Simulation summary

## SrLaRu2Pb2 [P4mm], on the lattice of SrLaRu2Ge2
HSE06 results
density of states within about 0.2 eV of the Fermi energy: 0.658 states/eV per atom

## ScNi2InN [P4/mmm]
BEEF-vdW results
density of states within about 0.2 eV of the Fermi energy: 0.704 states/eV per atom
Hill-averaged shear modulus G_H: 49.66 GPa
aggregate Young's modulus Y (VRH): 131.6 GPa
c11: 167.8 GPa
c12: 111.6 GPa
c13: 66.87 GPa

## tetragonal SrLaAu4Sn4 [P4mm, #99]
LDA results
remark: doubtful: the k-mesh, or the interpolation on it, may be too coarse
density of states within about 0.2 eV of the Fermi energy: 0.384 states/eV per atom

## tetragonal MnRh2In [P4/mmm, #123], under biaxial strain of +2% in the (001) plane, other dimensions fixed
PBEsol results
density of states within about 0.2 eV of the Fermi energy: 0.717 states/eV per atom
avg. Fermi velocity v_F: 2.298 10⁵ m/s
spin polarization P close to the Fermi level: 69.64 %
maximum site-projected spin moment: 3.655 Bohr magnetons
energy relative to the unstrained structure: 14.37 meV atom⁻¹
mean in-plane normal stress in the tension-positive convention: 7.264 GPa

## tetragonal Ca3CuN2O [P4/mmm, #123], +1% axial strain in the [001] direction
r2SCAN+D3(BJ) results
density of states within about 0.2 eV of the Fermi energy: 0.532 states/eV per atom
energy relative to the unstrained structure: 1.027 meV atom⁻¹
uniaxial stress σ (positive in tension): 2.223 GPa

## trigonal Fe3Co2 [P-3m1, #164]
PBEsol+SOC results
density of states within about 0.2 eV of the Fermi energy: 0.678 states/eV per atom
maximum site-projected spin moment: 2.722 Bohr magnetons
largest single-atom μ_orb (magnitude): 0.063 Bohr magnetons

## HfWSe4 [P2/m]
r2SCAN+rVV10 results
density of states within about 0.2 eV of the Fermi energy: 0.505 states/eV per atom

## LaPdCuCd [R3m], on the lattice of LaPdCuZn
WC results
density of states within about 0.2 eV of the Fermi energy: 0.587 states/eV per atom
avg. Fermi velocity v_F: 5.029 10⁵ m/s

## cubic InGe [F-43m, #216]
PBEsol results
density of states within about 0.2 eV of the Fermi energy: 0.658 states/eV per atom
avg. Fermi velocity v_F: 7.096 10⁵ m/s
c11: 43.60 GPa
c12: 47.54 GPa
c44: -1.11 GPa

## Pd5In [C2/m]
optB86b-vdW results
density of states within about 0.2 eV of the Fermi energy: 0.889 states/eV per atom

## tetragonal NiPtCu6 [P4/mmm, #123]
PBEsol results
density of states within about 0.2 eV of the Fermi energy: 0.508 states/eV per atom

## Sr2Pt4AgSb3 [P-4m2]
PBEsol results
remark: doubtful
density of states within about 0.2 eV of the Fermi energy: 0.393 states/eV per atom

## tetragonal Ca2TaPt4Si3 [P-4m2, #115]
r2SCAN+SOC results
density of states within about 0.2 eV of the Fermi energy: 0.655 states/eV per atom

## tetragonal Cu6InGe [P4/mmm, #123]
LDA results
density of states within about 0.2 eV of the Fermi energy: 0.294 states/eV per atom

## monoclinic Ag5Cu3 [P2/m, #10], under biaxial strain of +1.6% in the (001) plane, other dimensions fixed
LDA results
density of states within about 0.2 eV of the Fermi energy: 0.318 states/eV per atom

## monoclinic Cu2In3Bi2 [C2/m, #12]
PBEsol results
density of states within about 0.2 eV of the Fermi energy: 0.352 states/eV per atom
Hill-averaged shear modulus G_H: 20.31 GPa
aggregate Young's modulus Y (VRH): 54.99 GPa
ν_H: 0.353
longitudinal acoustic velocity (polycrystalline average): 3.103 km s⁻¹
speed of sound (shear waves, polycrystal): 1.477 km s⁻¹

## tetragonal Ti3Ru4 [I4/mmm, #139], cell parameters taken from Ti3Cu4
AM05 results
density of states within about 0.2 eV of the Fermi energy: 0.925 states/eV per atom

## monoclinic CoSi (cobalt monosilicide) [C2/m, #12]
PBEsol results
density of states within about 0.2 eV of the Fermi energy: 0.486 states/eV per atom

## monoclinic FeSi2 (iron disilicide) [C2/m, #12]
PBEsol results
density of states within about 0.2 eV of the Fermi energy: 0.423 states/eV per atom
Hill-averaged shear modulus G_H: 120.8 GPa
aggregate Young's modulus Y (VRH): 297.7 GPa
relative total energy (Cmce phase taken as zero): 76.76 meV atom⁻¹
ν_H: 0.232
longitudinal acoustic velocity (polycrystalline average): 8.169 km s⁻¹
experiment: FeSi2 (Cmce): Young's modulus 205 GPa

## tetragonal ordered CaMg0.5Hg0.5Bi2 [I-4m2, #119]
LDA results
remark: doubtful: the k-mesh, or the interpolation on it, may be too coarse
density of states within about 0.2 eV of the Fermi energy: 0.205 states/eV per atom

## tetragonal Sc5PtAg4 [P4/mmm, #123]
WC results
remark: doubtful
density of states within about 0.2 eV of the Fermi energy: 0.863 states/eV per atom

## orthorhombic MnFe3PtNi [Pmm2, #25], P = 2.5 GPa
SOGGA results
remark: doubtful
density of states within about 0.2 eV of the Fermi energy: 0.929 states/eV per atom
spin polarization P close to the Fermi level: -14.34 %
maximum site-projected spin moment: 2.586 Bohr magnetons

## cubic Re3Pt [Pm-3m, #221], cell parameters taken from Mn3Pt
LDA results
density of states within about 0.2 eV of the Fermi energy: 0.702 states/eV per atom
avg. Fermi velocity v_F: 6.265 10⁵ m/s

## tetragonal CaPd2Sn2 [I4/mmm, #139]
PBEsol results
density of states within about 0.2 eV of the Fermi energy: 0.506 states/eV per atom